DFT results

Compound & Space group & System & Method & Result \\
\hline
tetragonal Ta$_{3}$Al$_{2}$ & #127 & - & WC & mean density of states in a window of roughly ±0.2 eV centred on E$_{F}$ 0.316 states/eV per atom \\
monoclinic Ta$_{5}$Cu (110) surface & #12 & 6.4 Å film & PBEsol & mean density of states in a window of roughly ±0.2 eV centred on E$_{F}$ 0.991 states/eV per atom \\
tetragonal Zr$_{3}$Fe (110) surface & #123 & 4.5 Å film & PBEsol & mean density of states in a window of roughly ±0.2 eV centred on E$_{F}$ 1.383 states/eV per atom; spin polarization around the Fermi energy -0.25 % \\
MnP-type IrSi (110) surface & #62 & 5.6 Å film & HSE06 & mean density of states in a window of roughly ±0.2 eV centred on E$_{F}$ 0.415 states/eV per atom \\
tetragonal ZrPdAg (110) surface & #107 & 9.8 Å film & rev-vdW-DF2 & mean density of states in a window of roughly ±0.2 eV centred on E$_{F}$ 0.628 states/eV per atom \\
tetragonal CaPdMnGe$_{2}$ (100) surface & #119 & 6.2 Å film & PBEsol & mean density of states in a window of roughly ±0.2 eV centred on E$_{F}$ 0.607 states/eV per atom; spin polarization around the Fermi energy -6.33 %; largest single-site spin moment (m$_{max}$) 3.339 Bohr magnetons \\
monoclinic YZrSe$_{3}$ & #11 & - & PBEsol & mean density of states in a window of roughly ±0.2 eV centred on E$_{F}$ 0.559 states/eV per atom; polycrystalline shear modulus in the Voigt-Reuss-Hill approximation 38.08 GPa; Young's modulus (Voigt–Reuss–Hill average) 97.68 GPa; Poisson's ratio (Voigt–Reuss–Hill average) 0.282; v$_{L}$ (polycrystal) 4.592 km s⁻¹; shear sound speed (polycrystalline) 2.529 km s⁻¹ \\
orthorhombic Pt$_{5}$AgZn$_{6}$ (010) surface & #65 & 18.0 Å film & vdW-DF2 & mean density of states in a window of roughly ±0.2 eV centred on E$_{F}$ 0.292 states/eV per atom \\